- diffusion of the pair of substitutional Ru and a vacancy on Al sites along the Σ5 (310)[001] symmetric tilt grain boundary in L12 Al3Sc: RPBE (remark: not checked against measurements) energy barrier to migration along [001] 2.22 eV, energy barrier to migration along [13̄0] 3.34 eV, lowest-direction migration energy relative to bulk 0.39 eV, migration barrier in the easiest direction minus the bulk's, plus the segregation energy -1.92 eV
- diffusion of the pair of substitutional S and a vacancy on Al sites along the coincidence interface of Al3Sc(111) with Ru(0001), 3:13 surface cells in registry, relative rotation 16.1°, ruthenium strained by 2.7% and 2.7%: r²SCAN (remark: this method missed its lab check; an idealized interface) energy barrier to migration along [101̄] 1.73 eV, energy barrier to migration along [1̄21̄] 1.73 eV, lowest-direction migration energy relative to bulk 0.33 eV, migration barrier in the easiest direction minus the bulk's, plus the segregation energy -0.77 eV
- rutile GeO₂ in #136, vacancy-assisted diffusion of substitutional Cl on O sites, path: the lowest for long-range travel, charge +3: HSE (remark: the pair may not be bound; not checked against measurements) migration barrier E_m 1.86 eV
- Ta₂C in #164, K diffusion via vacancies, substituting for Ta, as a complex with a vacant Ta site: PBEsol on r²SCAN geometries (remark: not checked against measurements; activation energies built on it missed their lab check) activation energy for migration within the (001) plane 4.92 eV, upper-bound activation energy for migration in three dimensions 7.38 eV, peak energy of the highest impurity–vacancy exchange step, measured from the most strongly bound impurity–vacancy pair 2.76 eV
- Ti in #194, migration of the Ni interstitial: optB86b-vdW on r²SCAN geometries (remark: not checked against measurements; activation energies built on it missed their lab check) activation energy for migration in the [001] direction 0.13 eV
- RuSi in Pm-3m, Os migration by the vacancy mechanism, starting from Os on Si's site and a vacancy of Si, whose lowest pair has Os moved to Ru's site: RPBE on r²SCAN geometries (remark: not checked against measurements; activation energies built on it missed their lab check) migration energy for three-dimensional diffusion 1.77 eV, peak energy of the highest impurity–vacancy exchange step, measured from the most strongly bound impurity–vacancy pair 1.77 eV
- ZrC in #225, Sb diffusion via vacancies, substituting for Zr, as a complex with a vacant Zr site: RPBE on r²SCAN geometries (remark: not checked against measurements; a lower path may be missing; activation energies built on it missed their lab check) migration energy for three-dimensional diffusion 5.08 eV, peak energy of the highest impurity–vacancy exchange step, measured from the most strongly bound impurity–vacancy pair 3.19 eV
- in-plane migration of the substitutional Ru plus Al-site vacancy pair along the Σ3 (112)[11̄0] symmetric tilt boundary of RhAl with the CsCl structure: RPBE (remark: not checked against measurements; the defect's lowest form includes an antisite, and might come apart; a path might leave an antisite behind; not relaxed in its magnetic state) energy barrier to migration along [111̄] 2.71 eV
- diffusion of the interstitial Cu along the Σ11 (113)[1-10] symmetric tilt grain boundary in rock-salt TiN: GGA-PBEsol (remark: not checked against measurements) energy barrier to migration along [11̄0] 0.68 eV
- MoP in #187, Fe diffusion via vacancies, substituting for Mo, as a complex with a vacant Mo site: optB86b-vdW on r²SCAN geometries (remark: not checked against measurements; activation energies built on it missed their lab check) activation energy for migration within the (001) plane 3.77 eV, upper-bound activation energy for migration in three dimensions 5.28 eV, peak energy of the highest impurity–vacancy exchange step, measured from the most strongly bound impurity–vacancy pair 1.75 eV
- diffusion of the pair of substitutional S and a vacancy on Ni sites along the Σ5 (210)[001] symmetric tilt grain boundary in CsCl-type NiAl: r²SCAN (remark: not checked against measurements; a lower path may exist) energy barrier to migration along [12̄0] 2.57 eV
- Ti₃SiC₂ in #194, Pd diffusion via vacancies, substituting for Si, as a complex with a vacant Si site: RPBE on r²SCAN geometries (remark: not checked against measurements; activation energies built on it missed their lab check) activation energy for migration within the (001) plane 0.71 eV, peak energy of the highest impurity–vacancy exchange step, measured from the most strongly bound impurity–vacancy pair 0.26 eV